compound	space group	theory	result
Ba3NiTa2O9	P-3m1	HSE06 hybrid DFT	ΔHf -2.93 eV/atom
Y2CuSe(010)	Cmcm	r2SCAN+rVV10	work function φ 3.22 eV